First-principles data

Task: estimate the r²SCAN result for GaPt5As in P4/mmm, No. 123.
Answer: density of states within about 0.2 eV of the Fermi level 0.153 states/eV per atom

Q: What does LDA give for CuAg3 in Pmmn, No. 59?
A: The density of states within about 0.2 eV of the Fermi level is 0.304 states/eV per atom.

Task: estimate the LDA result for MnMgSi in P4/nmm, No. 129 (uniaxial [001] strain of -1.2%).
Answer: density of states within about 0.2 eV of the Fermi level 0.509 states/eV per atom, spin polarisation near the Fermi level -21.11 % and largest spin moment on one atom 2.048 μB

Task: estimate the r²SCAN+rVV10 result for ZnCo2RhSc4 in R-3m, No. 166 (remark: doubtful: a missing or small moment may come from starting with too little spin, or none).
Answer: density of states within about 0.2 eV of the Fermi level 0.475 states/eV per atom

Q: What does PBEsol give for Ru3Ge in Fm-3m?
A: The density of states within about 0.2 eV of the Fermi level is 1.394 states/eV per atom, the mean Fermi velocity is 2.276 10⁵ m/s, the spin polarisation near the Fermi level is 6.86 % and the largest spin moment on one atom is 0.900 μB.

Task: estimate the HSE06+D3(BJ) result for MoV2Te6 in C2/m, No. 12 (uniaxial [100] strain of -0.75%) (remark: doubtful).
Answer: density of states within about 0.2 eV of the Fermi level 0.229 states/eV per atom

Q: What does r²SCAN give for WSbBi in I4/mmm, No. 139?
A: The density of states within about 0.2 eV of the Fermi level is 0.409 states/eV per atom.

Task: estimate the PBEsol result for SnNiCa in P4/nmm, No. 129.
Answer: density of states within about 0.2 eV of the Fermi level 0.723 states/eV per atom

Task: estimate the PBEsol result for SnIr in R-3m, No. 166.
Answer: density of states within about 0.2 eV of the Fermi level 0.638 states/eV per atom, mean Fermi velocity 5.188 10⁵ m/s, shear modulus (Hill average) 52.01 GPa, Young's modulus (Hill average) 142.3 GPa, energy relative to the P63/mmc structure 295.6 meV/atom and Poisson's ratio (Hill average) 0.368

Task: estimate the WC result for CdHg2Te3 in P-3m1, No. 164 (at the lattice parameters of Hg2ZnTe3).
Answer: density of states within about 0.2 eV of the Fermi level 0.476 states/eV per atom

Task: estimate the r²SCAN result for CuSnO2 in P2_1/m, No. 11.
Answer: density of states within about 0.2 eV of the Fermi level 0.437 states/eV per atom

Q: What does AM05 give for Li4HfSc5 in P4/mmm, No. 123 (at the lattice parameters of Sc5HfCu4)?
A: The density of states within about 0.2 eV of the Fermi level is 1.334 states/eV per atom.

Q: What does r²SCAN+rVV10 give for CrV2S4Se2 in P3m1, No. 156?
A: The density of states within about 0.2 eV of the Fermi level is 0.342 states/eV per atom, the spin polarisation near the Fermi level is 24.39 % and the largest spin moment on one atom is 2.465 μB.

Task: estimate the r²SCAN result for WVTa4 in C2/m, No. 12 ([010]–[001] shear strain: +2.25%).
Answer: density of states within about 0.2 eV of the Fermi level 1.188 states/eV per atom, energy relative to the unstrained cell 2.117 meV/atom and shear stress 1.480 GPa

Q: What does LDA give for CuTiB in P-3m1, No. 164 (remark: doubtful: the average over energy may be far from the value at the Fermi level itself, and can even change the other way)?
A: The density of states within about 0.2 eV of the Fermi level is 0.473 states/eV per atom.

Task: estimate the r²SCAN+SOC result for AlPt2SrGe in P4/nmm, No. 129.
Answer: density of states within about 0.2 eV of the Fermi level 0.568 states/eV per atom